DFT results

ωB97M-V/SMD//B3LYP-D4 gives H₃PO₄-mediated Ge–O bond cleavage of Ge(OH)₃-OH in water (1 M etchant, 3 more waters treated explicitly, associative channel) (remark: this method missed its lab check) a free energy of activation ΔG_act (25 °C, max. rise from reactants or any prior minimum) of 38.7 kJ mol⁻¹, a lg(k/s⁻¹) per bond from Eyring theory at 25 °C and c(etchant) = 1 mol/L of 6.0 and a log10 k_Eyring (second order, per bond, k in L mol⁻¹ s⁻¹, dilute limit, 25 °C) of 6.0.
transition-state theory on HSE06-D3(BJ)//r²SCAN+rVV10 predicts that the ligand transfer O* + SO2Cl2 → O-SO2Cl* + Cl*, which hands Cl to a top Zr atom (originally bonded to 6 O) on clean monoclinic ZrO₂(1̄11) surface (A = 1.33 nm² per surface cell) (remark: not checked against measurements) has a log10 of the reaction rate per free site (s⁻¹) from the gas at 1 Torr and 150 °C of 4.5, a log10 of the reaction rate per free site (s⁻¹) from the gas at 1 Torr and 250 °C of 3.8, a log10 of the reaction rate per free site (s⁻¹) from the gas at 1 Torr and 350 °C of 3.3, a log10 of the rate constant (s⁻¹) from the adsorbed state at 150 °C of 5.5, a log10 of the rate constant (s⁻¹) from the adsorbed state at 250 °C of 6.8 and a log10 of the rate constant (s⁻¹) from the adsorbed state at 350 °C of 7.7.
r²SCAN+rVV10 predicts that the reaction HfCp(NMe2)3 → Hf(C5H5)(NMe2)2* + NMe2* (HfCp(NMe2)3 = (cyclopentadienyl)tris(dimethylamido)hafnium) at a full inhibitor layer of 3-hexyne (bound by hexyne → C6H9* + ½ H2; 3.2 per nm²), less one molecule per cell, on bare Ru(0001) surface (slab cell with a surface area of 1.57 nm²) has a TS bond length of the reacting Hf–N pair of 3.21 Å and a TS bond length of the reacting N–Ru pair of 2.17 Å.
r²SCAN-D4//ωB97X-D3(BJ) gives the gas-phase dissociation InMe2(OSiMe3) → InMe(OSiMe3) + CH3 (remark: not checked against measurements) an energy required to break the bond at T = 0 K of 2.34 eV.
r²SCAN+rVV10 predicts that the reaction O-H* + MoO2Cl2 → O-MoO2Cl* + HCl at a full inhibitor layer of (diethylamino)trimethylsilane (bound by SiMe3(NEt2) + H* → SiC3H9* + C4H11N; 2.7 per nm²), less one molecule per cell, on a-Al₂O₃ slab with 7.2 surface OH per nm² (slab cell with a surface area of 1.11 nm²) (remark: one patch of a glass that a learned potential made; the slab has a lower form) has a TS bond length of the reacting H–Cl pair of 1.43 Å, a TS bond length of the reacting Mo–O pair of 1.93 Å, a TS bond length of the reacting O–H pair of 1.38 Å and a TS bond length of the reacting Mo–Cl pair of 2.85 Å.
rev-vdW-DF2 gives Ti substituting for one Al atom at a depth of 2.2 Å in Al/Ir-terminated IrAl(110) (remark: this method missed its lab check on pure metals) an energy to replace one aluminum atom with titanium using the elemental solids as reservoirs of -0.32 eV and a segregation energy relative to the equivalent site 4.4 Å below the surface (negative if this site is favored) of -0.28 eV.
GGA-PBEsol predicts that perovskite CaTiO3 with 2 La for Ca and 2 Ga for Ti in 8 formula units (one quasi-random cell, stress-free, space group Pm, pseudocubic axes a ≤ b ≤ c) (remark: not checked against measurements) has a unit cell parameter a of 3.822 Å, a unit-cell edge length b of 3.832 Å, a lattice parameter c of 3.839 Å and a volume per f.u. of 56.21 Å³.
RPBE//rev-vdW-DF2 gives dissociation of adsorbed Al(C₂H₅)₂Cl into Al(C₂H₅)₂* and Cl* on Al-terminated RuAl(100) (remark: this method puts whole depositions too far uphill) an energy of reaction with all species adsorbed separately of 0.31 eV.
rev-vdW-DF2//r²SCAN+rVV10 gives Cl-covered Cu(100) at a coverage of 7.9 Cl atoms/nm², starting from the clean surface (A = 1.01 nm² per surface cell) (remark: r2SCAN+rVV10 missed its lab check on level shifts) a WF of 5.45 eV and a work-function difference, modified minus unmodified surface of 0.69 eV.
HSE06 on r²SCAN geometries predicts that an H atom (neighbours Zn at 1.74 Å (which has 4 O), In at 1.87 Å (5 O), In at 2.37 Å (5 O); nearest O at 2.60 and 2.63 Å) at an O vacancy holding one H (charge 0; as H on metal; the missing O was bonded to 2 In, 1 Ga and 1 Zn; nearest metals Zn at 1.9 Å, Ga at 2.0 Å, In at 2.1 Å, In at 2.2 Å and Ga at 3.7 Å) in amorphous In-Ga-Zn oxide (In:Ga:Zn = 3:1:2) (remark: a learned potential made the glass; it may ionize in a larger cell; this form is never the stable one in HSE06) has a local s spin magnetization inside the PAW sphere of 0.014 electrons.
GGA-PBEsol gives L12 Al3Zr (Pm-3m) (remark: not checked against measurements) a total Fermi surface area, summed over both spins of 32.2 Å⁻², a v_F (Fermi-surface average) of 8.76 ×10⁵ m/s and a Fermi-level DOS per atom of 0.424 states/(eV atom).
LAK on r²SCAN geometries gives an O atom (bonded to 2 Ga and 1 Zn; 2.61 Å from the defect) at interstitial H (charge -1; as H on metal; nearest metals Zn at 1.7 Å, Zn at 1.7 Å, Ga at 2.8 Å, Zn at 3.4 Å and Ga at 3.5 Å) in non-crystalline InGaZnO₄ (remark: such values missed their lab check; a learned potential made the glass; usually not the lowest form at this charge; includes a lasting rearrangement of the glass) a ¹⁷O NMR quadrupolar coupling parameter C_Q of 4.01 MHz.